With MS1, we obtain for Ti3Rh2Pd in No. 123 (remark: doubtful: it includes the strain energy of another functional's geometry) a heat of formation of -0.76 eV per atom.
Calculations on Al substituting for Cu in infinite-layer SrCuO2 in P4/mmm (25% Al) with r²SCAN (remark: doubtful: the average over energy may be far from the value at the Fermi level itself, and can even change the other way) yield a density of states within about 0.4 eV of the Fermi energy of 0.128 states/eV per atom.
Calculations on CdZn3Se3Te in No. 160 with TASK yield a harmonic average of the effective mass of holes over crystal directions of 0.353 m0.
Calculations on a neutral S vacancy (site 1 of 2) in Ge7S2SeTe4 in Cm (42-atom cell, from the pure elements) with GGA-PBEsol yield a formation energy E_f of 2.24 eV.
With N12, we obtain for the neutral oxygen interstitial in Sc5Bi4Te in No. 87 (30-atom cell, from the pure elements) (remark: doubtful: it includes the strain energy of another functional's geometry) a formation energy E_f of -2.88 eV.
Calculations on a neutral silicon vacancy defect (site 10 of 11) in GeSi15 in No. 25 (32-atom cell) with GGA-PBEsol yield a mean radial displacement of the defect's first coordination shell (positive outward) of -0.208 Å and a max. displacement of host atoms of 0.329 Å.
Calculations on CdInSbS in No. 160 with MACE-MPA-0+D3(BJ) (machine-learned potential) yield a G_VRH of 13.94 GPa, a modulus of elasticity (Hill average) of 38.09 GPa, an elastic tensor component C11 of 66.86 GPa, an elastic tensor component C12 of 37.98 GPa, an elastic tensor component C13 of 32.49 GPa and an elastic tensor component C33 of 89.83 GPa.
With HSE, we obtain for beryllium incorporated on the magnesium sublattice in Mg2CdS2Se in No. 36 (1 in 12) a calculated largest gap near EF of 3.351 eV and a calculated E_LUMO − E_HOMO of 3.351 eV.